First-principles data

PBEsol on rescaled r2SCAN geometries predicts that (111) cleavage through a layer of substitutional Nb on Rh sites in Rh (space group Fm-3m, #225) (4.0 Nb per nm² or 1 per 4 primitive cells of the plane, neutral cell, cut between atomic planes 2.19 Å apart) (remark: the same calculation in r2SCAN missed its lab check; may be of another magnetic state) has a change in relaxed work of separation per Nb atom (bulk-to-surface segregation energy, negative if embrittling) of 0.28 eV and a relative change in relaxed W_sep vs. the pure crystal of 3.7 %.